monoclinic HfO2, Sn incorporated on the Hf sublattice paired with Ta incorporated on the Hf sublattice, total magnetization (μB): 1 for q = 0, 0 for q = -1 | HISS (remark: one charge is never the lowest (negative U); such values missed their lab check) | vertical emission energy for radiative electron capture at charge state 0: 0.69 eV | vertical absorption energy for exciting an electron from the defect at charge -1 to the conduction band: 3.08 eV